Computed values

Formula, Symmetry, Case, Functional, Remark, Result
YInTe2Cl2, Pc, "2D sheet, 1 layer", LDA, doubtful: it includes the strain energy of another functional's geometry, heat of formation -1.29 eV/atom
MnBi2Se2Te2, R3m, "sheet, 2 layers", LDA, -, maximum local spin moment 4.431 Bohr magnetons
TiWAl2Sn2, Cc, -, PBEsol, -, DOS within ~0.4 eV of E_F 0.543 states/eV per atom
ordered Hf0.25Zr0.5Ti0.25O2, I-4, "neutral vacancy on the zirconium sublattice (V_Zr) (4-fold site), 24-atom cell, from the pure elements", SevenNet-0 (machine-learned potential), -, formation enthalpy 15.03 eV